Computed values

| Compound | Space group | Functional | Energy of formation [eV/atom] |
|---|---|---|---|
| LaY2Ag4Sn4 | Immm | r²SCAN | -0.58 |